Simulation summary

## InTlK4Cl6 in C2/m
DFT-LDA results
mixing energy relative to K2TlCl3 and K2InCl3 in the Immm structure: -0.109 meV atom⁻¹